Computed values

TiMn2O6 (space group P-31m, trigonal), (10-10) surface plane, 12.4 Å thick; r²SCAN+rVV10 (remark: not the ground state); largest on-site spin moment 2.571 Bohr magnetons
YAlN2 (space group Pna2_1, orthorhombic); DFT (PBEsol); bulk modulus B_0 152 GPa
Cu2ZnBr4 (space group I-42m, tetragonal); HSE06 hybrid DFT; a 5.786 Å; length of lattice vector c 11.19 Å; mass per unit volume 4.541 g/cm³; average nearest-neighbor distance 2.451 Å; minimum distance between any two atoms 2.437 Å
MnFe2Al (space group F-43m, cubic), neutral vacancy on the Mn sublattice, supercell size: 32 atoms, reference: pure elements; r2SCAN meta-GGA (remark: doubtful: the cell may not be fully relaxed); E_f 0.89 eV
MgYRh4Sb2 (space group R-3m, rhombohedral); MACE-MPA-0 (machine-learned potential); lowest optical-branch frequency at the BZ center (negative for an imaginary mode) 66.17 cm^-1
BaCu2Al (space group Pmmn, orthorhombic); PET-MAD-S 1.6 (machine-learned potential); volume 23.1 A^3/atom
CsRbK2Lu4P4O2 (space group Amm2, orthorhombic); MACE-MPA-0 (machine-learned potential); S-wave velocity of the polycrystalline material 1.853 km/s; Debye temperature (elastic) 206.7 K
L21 ZrFe2Si, neutral vacancy on the Zr sublattice, 32-site supercell; LDA (VWN) (remark: doubtful: the moment doesn't fit the electron count, so bands are partly filled on this k-mesh); net spin magnetic moment per cell 8.686 Bohr magnetons; largest on-site spin moment 1.239 Bohr magnetons
BaMgAg2In (space group I-4m2, tetragonal), (100) surface plane, 4.5 Å thick; r²SCAN+SOC; workfunction 2.84 eV
Nb2W3MoC6 (space group Pmm2, orthorhombic), P-for-C substitution (site 4 of 6), with 16.7% phosphorus; PBEsol+DMFT; largest long-lived d-shell local moment in the paramagnetic state 0.092 Bohr magnetons; largest equal-time local magnetic moment of any d shell 1.713 Bohr magnetons
rhodium diarsenide (space group P2_1/c, monoclinic), (001) surface plane, 8.4 Å thick; DFT (PBEsol); workfunction 4.90 eV
YTi2Rh2 (space group I4/mmm); r2SCAN meta-GGA; N(E) within ~0.4 eV of E_F 0.870 states/eV per atom
V3Mn2Fe (space group P4/mmm, tetragonal); r2SCAN meta-GGA (remark: doubtful); volume 13.3 A^3/atom
LaAgSb2 (space group P4/nmm), (100) surface, 8.8 Å film; WC (remark: doubtful); workfunction 3.89 eV
As3Se4 (space group R-3m, rhombohedral), free-standing 2D crystal, thickness of 2 layers; vdW-DF3-opt1 (remark: doubtful); cleaving energy 0.35 J m-2
CaMg3Cu3 (space group P6_3/m, hexagonal), (0001) surface plane, 10.6 Å thick; SG4; N(E) within ~0.2 eV of E_F 0.427 states/eV per atom